Compound; Symmetry; Theory; Mean atomic volume [Å³/atom]
RuPd2; P-3m1, no. 164; DFT-PBE; 14.8